First-principles data

We ran optB88-vdW//rev-vdW-DF2 on the reaction Mo(CH2CHCH2)Cp(CO)2* + O* → Mo(CH2CCH2)Cp(CO)2* + OH* on Mo(321) precovered with 10.8 O per nm² (in-plane cell area 1.67 nm²) (remark: the same calculation in rev-vdW-DF2 missed its lab check on clean surfaces' barriers; an adsorbed state may be short-lived; it may split as it lands; the barrier may be far too high, as the path may not begin at the reactant's lowest pose) and found that its activation barrier with respect to the separately adsorbed reactants is 3.24 eV.